Calculated properties

Within r2SCAN, substitutional V on the Al sublattice at an anti-phase boundary on (110) in cubic RhAl [Pm-3m, No. 221] (R = 1/2[1-11], after in-plane sliding away from the ideal structure) is found to have a magnetic moment of V (far from the fault) of 1.79 μB.